Simulation summary

Calculations on the Mo adatom on Mo/Si-terminated C11b MoSi2(110) (ideal cut) with RPBE + transition-state theory with r2SCAN vibrations (remark: the same calculation in r2SCAN missed its lab check on pure metals' adatoms; its lowest form is Mo on Si's site plus Si adatom; uses lower magnetic states in which it wasn't relaxed; this ideal face wouldn't be stable in equilibrium) yield a log₁₀(D⊥ / cm² s⁻¹) of the defect at 300 °C, perpendicular to [-110] of -17.1. With PBEsol + transition-state theory with r2SCAN vibrations, we obtain for the Si adatom on Pd-terminated Fe2P-type Pd2Si(11-20) (ideal cut, lowest-energy termination) (remark: the same calculation in r2SCAN missed its lab check on pure metals' adatoms; the vibrations may not be converged with the k-points; a lower path may exist; no saddle was resolved above the path's highest minimum; the saddle point is unconfirmed; this ideal face wouldn't be stable in equilibrium; the crystal distorts easily, so it may depend on the cell; may be far off, as the crystal is nearly unstable) a log₁₀(D⊥ / cm² s⁻¹) of the defect at 300 °C, perpendicular to [001] of -12.3, a log10(δD_s / cm³ s⁻¹) at 100 °C across [001], stoichiometric crystal of -38.9, a log10(δD_s / cm³ s⁻¹) at 300 °C across [001], stoichiometric crystal of -30.6 and a log10(δD_s / cm³ s⁻¹) at 400 °C across [001], stoichiometric crystal of -28.4. Calculations on the Si adatom on Si/W-terminated C11b WSi2(103) (ideal cut) with RPBE + transition-state theory with r2SCAN vibrations (remark: the same calculation in r2SCAN missed its lab check on pure metals' adatoms; this ideal face wouldn't be stable in equilibrium) yield a log10 of the defect diffusion coefficient along [010] in cm²/s at 300 °C of -6.6.